DFT results

ZnRhF6 (R-3)
functional: DFT-r2SCAN
in-plane (ab) electron effective mass: 18 m_e
electron m* (∥ c): 8.7 m_e